Computed values

Q: What does r2SCAN molecular dynamics give for a recoil event initiated on the nitrogen sublattice of silicon nitride (Si3N4) (β phase of Si3N4, site on a 3-fold axis coordinated by 3 Si, 182 atoms, T = 0 K, knock-on tilted about 3° from [0001] and at 87° to a bond vector from the site, aimed 0.1 Å wide of the N atom 2.9 Å ahead) (remark: not checked against measurements)?
A: The Ed (any lasting lattice damage) is 16.4 eV and the displacement threshold energy Ed for creating a Frenkel pair of any atom is 16.4 eV.

Q: What does rev-vdW-DF2 give for the reaction Al(CH3)* → Al* + CH3* on Al/Co-terminated CoAl(110) (remark: this method missed its lab check)?
A: The energy barrier for the surface reaction from the adsorbed initial state is 1.29 eV.

Task: estimate the ωB97X-D3(BJ) result for gaseous SiH3Et (name: ethylsilane).
Answer: Si(center)–H(ligand) distance 1.486 Å, Si(center)–C(ligand) distance 1.876 Å, minimum bond angle θ(C–Si–H) 110 degrees, maximum C-Si-H angle 111 degrees, minimum H-Si-H angle 108 degrees and largest hydrogen–silicon–hydrogen bond angle 109 degrees

Q: What does transition-state theory on RPBE//r2SCAN+rVV10 give for the etch step (*Si)2(*SiH)SiF + HF(g) → (*Si)2SiF2 + *SiH2 (HF breaking the Si-Si dimer bond; doped with As; As in place of a subsurface Si, two bonds from the site) on Si(100)(2×1) with two H atoms per dimer (one on each Si) (1.18 nm² surface cell) (remark: r2SCAN+rVV10 missed its lab check on barriers; a state is metallic, and so sensitive to the k-mesh; for very heavy doping, and the dopant's effect is uncertain by about 0.1 eV)?
A: The log₁₀[r(1 Torr, 25 °C)/s⁻¹] for reaction from the gas phase (r per free site) is -20.6, the log₁₀[r(1 Torr, 250 °C)/s⁻¹] for reaction from the gas phase (r per free site) is -10.4 and the log₁₀[r(1 Torr, 600 °C)/s⁻¹] for reaction from the gas phase (r per free site) is -4.9.

Q: What does transition-state theory on r2SCAN+rVV10 give for the reaction HfCp(NMe2)3 → Hf(C5H5)(NMe2)2* + NMe2* (HfCp(NMe2)3 = (cyclopentadienyl)tris(dimethylamido)hafnium) at a full inhibitor layer of butanethiol (bound by BuSH → C4H9* + S* + ½ H2; 2.7 per nm²) on bare W(110) surface (supercell area 1.48 nm², p_gas = 10 Pa) (remark: not checked against measurements; an unconfirmed saddle; the inhibitors move aside, over an unknown barrier; with estimated vibrations)?
A: The log10 of the first-order pre-exponential factor for reaction of the adsorbed species in s⁻¹ at 250 °C is 8.2 and the log10 of the first-order rate constant for reaction of the adsorbed species, in s⁻¹, at 250 °C is -12.2.

Q: What does ωB97M-V/C-PCM//B3LYP-D4 give for the aqueous reaction H3PO4 + [Si(O)(OH)2(OSiH3)]⁻ → [Si(O)(OH)2(OP(O)(OH)2)]⁻ + SiH3(OH) (undissociated molecules at 1 mol/L in pure water, no explicit solvent) (remark: checked against only a few measurements)?
A: The ΔG of reaction (25 °C) is -83.0 kJ/mol.

Q: What does r2SCAN+rVV10 give for a pseudomorphic Zr film on the bare ZrN(100) surface (remark: this method missed its lab check on wetting)?
A: The energy per atom to add ML 1, referenced to strain-free bulk metal (negative if wetting) is -0.08 eV, the formation energy per atom of monolayer 2 relative to the unstrained bulk metal is -0.01 eV, the formation energy per atom of monolayer 3 relative to the unstrained bulk metal is 0.04 eV, the Δγ = (EML/sub − E_sub − N E_bulk)/A is -0.12 J/m² and the first-layer binding energy per atom with respect to isolated gas-phase atoms (positive if bound) is 6.04 eV.

Q: What does a collision-limit estimate on CCSD(T)//PBE0-D3(BJ) with Lindemann falloff give for the gas-phase reaction SiH2(CH3)2 → SiH2CH3 + CH3 (remark: not checked against measurements)?
A: The log₁₀ kub (s⁻¹), upper bound at T = 300 °C and p(N2) = 100 Pa is -15.3.

Q: What does DD-r2SCAN give for a vacancy of Si in zinc-blende SiGe (F-43m) (an ordered alloy, net spin 2 μB at charge 0 and 3 μB at charge -1, in a metastable form at charge 0) (remark: the spin is unsure)?
A: The mass-weighted displacement ΔQ between charge states 0 and -1 is 2.70 amu^½ Å and the maximum ionic displacement between the 0 and -1 charge states is 0.12 Å.

Q: What does r2SCAN+rVV10//rev-vdW-DF2 give for MoO(HCl)(NH)Cl* on the Mo/N-terminated β-Mo2N(001) surface (remark: the same calculation in rev-vdW-DF2 missed its lab check; some starts fell apart, so it may be short-lived)?
A: The formation energy relative to Mo(s), HCl(g), NH3(g), H2O(g) and H2(g) is -3.59 eV.

Task: estimate the ωB97M-V//PBE0-D3(BJ) result for gaseous Ni(allyl)(hfac) (hfac: hexafluoroacetylacetonato).
Answer: electronic ground-state spin multiplicity 1

Task: estimate the r²SCAN result for F-doped InGaZnO4 (R3m, 2.78% of O sites substituted, 1.4×10²¹ cm⁻³) (crystal with Ga and Zn in separate layers, periodic array of neutral dopants, site beside 1 Ga and 3 Zn, at the undoped r2SCAN lattice, site symmetry m, no spin-orbit coupling) (remark: not checked against measurements; another form is close in energy, and other methods may prefer it).
Answer: no. of mobile electrons per dopant atom 1